First-principles data

compound  case  method  remark  ⁷¹Ga quadrupolar coupling constant C_Q [MHz]  η_Q
amorphous InGaZnO4 (cooled at 270 K/ps)  Ga atom (bonded to 4 O at 1.82 to 1.89 Å) (the 3rd highest in coupling of 3 such), defect-free, quenched sample 6  r²SCAN  such values missed their lab check; a learned potential made the glass  10.8  0.30